First-principles data

DFT-r2SCAN run on GaPO2S2 (space group C2) finished: bulk over shear modulus = 1.42, longitudinal sound speed = 4.62 km/s, transverse sound speed = 2.78 km/s, mean sound speed = 3.08 km/s, Debye temperature = 344 K, minimum lattice thermal conductivity = 0.80 W/(m K)